Calculations on Ag1 F6 Li1 V1 in P312, no. 149 with OFR2 yield a net magnetic moment μ of 0.11 μB per atom.

With r2SCAN meta-GGA, we obtain for Mn1 O6 Sr1 W1 in P312, no. 149 a net magnetic moment μ of 0.33 μB per atom.

Calculations on Br4 Cu1 Sr1 in I4/mcm, no. 140 with HSE06 hybrid DFT yield a net magnetic moment μ of 0.17 μB per atom.

With r2SCAN meta-GGA, we obtain for Cu4 Ga1 In1 Mn1 Zn1 in P4/mmm, no. 123 a net magnetic moment μ of 0.48 μB per atom.

With HSE06 hybrid DFT, we obtain for LuMoO4 in C2/c a net magnetic moment μ of 0.17 μB per atom.

With BEEF-vdW, we obtain for Co1 Fe1 Ni5 Pd4 in Cm, no. 8 (+3% biaxial strain in the (001) plane) a net magnetic moment μ of 0.84 μB per atom.

Calculations on V3Pd7 in C2/m (spins ferromagnetic) with TASK yield a net magnetic moment μ of 0.70 μB per atom.

With DFT (PBEsol), we obtain for cubic SrVO3 in Pm-3m, no. 221 (remark: doubtful) a net magnetic moment μ of 0.06 μB per atom.

Calculations on TaMo3O8 in R-3 (on the lattice of TaRu3O8) with MS0 yield a net magnetic moment μ of 0.58 μB per atom.

Calculations on Cu1 Mn1 O2 in P-1, no. 2 (+1% uniaxial strain along [100]) with MS2 yield a net magnetic moment μ of 0.00 μB per atom.

With r2SCAN meta-GGA, we obtain for Co1 Fe2 Pt8 in C2/m, no. 12 a net magnetic moment μ of 0.99 μB per atom.

With HSE06 hybrid DFT, we obtain for Be1 Mn1 S2 in I-42d, no. 122 (at 4.5 GPa) a net magnetic moment μ of 0.00 μB per atom.